Simulation summary

- PbICl (Pnma): HSE06 theoretical band gap 3.53 eV
- layered Cs3Sb2I9: HSE06 theoretical band gap 1.84 eV [lab value: band gap = 2.05 eV (layered perovskite)]
- NbCsCl6 (R-3m): DD-r2SCANH with spin-orbit coupling theoretical band gap 4.26 eV
- RbPS3 (C222_1): HSEsol theoretical band gap 3.93 eV
- Ac3SbSe3 (C2): HSE06 theoretical band gap 1.12 eV
- BiLi4Se2I3 (P3m1): HSE06 theoretical band gap 1.72 eV
- GaBiO3 (R3c): r2SCANh theoretical band gap 4.34 eV
- BeSO4 (F-43m): HSE06 theoretical band gap 7.89 eV